Simulation summary

ZrTaTe4 [No. 164], under uniaxial strain of -1.5% in the [11-20] direction by rev-vdW-DF2 => volume per atom 28 Å³/atom